Pd3Pt2 in I4/mmm by r2SCAN meta-GGA => mean Bader charge (Pd) 0.09 e, mean Bader charge (Pt) -0.14 e
CrNi2Rh in Pmm2 by r2SCAN meta-GGA => mean Bader charge (Cr) 0.84 e, mean Bader charge (Ni) -0.13 e, mean Bader charge (Rh) -0.57 e
orthorhombic GaGeI₃ in Cmcm by r2SCAN+rVV10 => mean Bader charge (Ga) 0.59 e, mean Bader charge (Ge) 0.75 e, mean Bader charge (I) -0.45 e
tetragonal BaAu₃Ga₄ in P4/mmm by r2SCAN meta-GGA => mean Bader charge (Ba) 1.33 e, mean Bader charge (Au) -1.03 e, mean Bader charge (Ga) 0.44 e
MnPd5In4 in P4/mmm by r2SCAN meta-GGA => mean Bader charge (Mn) 0.86 e, mean Bader charge (Pd) -0.66 e, mean Bader charge (In) 0.61 e
orthorhombic BaCuMnSe₃ in Cmcm by r2SCAN meta-GGA => mean Bader charge (Ba) 1.44 e, mean Bader charge (Cu) 0.40 e, mean Bader charge (Mn) 1.21 e, mean Bader charge (Se) -1.02 e
SrMgAu2 in Pnma by r2SCAN meta-GGA => mean Bader charge (Sr) 1.44 e, mean Bader charge (Mg) 1.51 e, mean Bader charge (Au) -1.48 e
CsNiRhBr6 in P312 by r2SCAN+U+rVV10 => mean Bader charge (Cs) 0.87 e, mean Bader charge (Ni) 1.02 e, mean Bader charge (Rh) 0.74 e, mean Bader charge (Br) -0.44 e
trigonal Fr₃NaCd₂F₉ in P3̄m1 by r2SCAN meta-GGA => mean Bader charge (Fr) 0.94 e, mean Bader charge (Na) 0.91 e, mean Bader charge (Cd) 1.56 e, mean Bader charge (F) -0.76 e
monoclinic K₂CN₄O₅ in P2₁/c by r2SCAN meta-GGA => mean Bader charge (K) 0.89 e, mean Bader charge (C) 1.86 e, mean Bader charge (N) -0.01 e, mean Bader charge (O) -0.72 e
monoclinic Mn(BF₄)₂ in C2/m by r2SCAN+U+rVV10 => mean Bader charge (Mn) 1.71 e, mean Bader charge (B) 2.52 e, mean Bader charge (F) -0.84 e
tetragonal Ac₂CuO₄ in I4/mmm by r2SCAN+U => mean Bader charge (Cu) 1.13 e, mean Bader charge (Ac) 2.23 e, mean Bader charge (O) -1.40 e
tetragonal Rb₅AuF₈ in I4̄ by r2SCAN meta-GGA => mean Bader charge (Rb) 0.89 e, mean Bader charge (Au) 1.51 e, mean Bader charge (F) -0.75 e
hexagonal ZrFe₆Ge₆ in P6/mmm by r2SCAN meta-GGA => mean Bader charge (Zr) 1.49 e, mean Bader charge (Fe) 0.15 e, mean Bader charge (Ge) -0.40 e
LaCu2Sn in Pmmn by r2SCAN meta-GGA => mean Bader charge (La) 1.43 e, mean Bader charge (Cu) -0.48 e, mean Bader charge (Sn) -0.46 e
tetragonal PbBiS₂F in P4/nmm by r2SCAN+rVV10 => mean Bader charge (Pb) 1.41 e, mean Bader charge (Bi) 1.31 e, mean Bader charge (S) -0.96 e, mean Bader charge (F) -0.80 e